Simulation summary

Sn₄IrSc (P4/nbm) | DFT (r2SCAN) | ΔEf -0.3 eV/atom
FeOCl-type TiNI | r2SCAN+rVV10 | ΔEf -1.4 eV/atom
SnLi₂GeS₄ (Cm) | r2SCAN+rVV10 | ΔEf -0.9 eV/atom
GaAc₃ (Cmcm) | DFT (PBE) | ΔEf -0.2 eV/atom